Compound  Symmetry  Case  Method  Remark  Result
HfVCo$_4$  F$\bar{4}$3m  -  MS-PBEl  -  density of states within about 0.4 eV of the Fermi level 0.859 states/eV per atom; spin polarisation near the Fermi level 29.23 %; largest spin moment on one atom 1.691 μB
Cd$_3$S$_2$Te(11$\bar{2}$0) slab  P3m1  10.7 Å film  HSE06  -  mean distance to the nearest neighbour 2.554 Å; distance between the film's outermost nuclei 9.745 Å; shortest distance between two atoms 2.459 Å
ZrTiGe4  F222  -  r2SCAN  -  volume 17.0 Å³ per atom
RuSn$_8$  P$\bar{6}$2m  -  LDA  doubtful: it includes the strain energy of another functional's geometry  energy of formation -0.04 eV per atom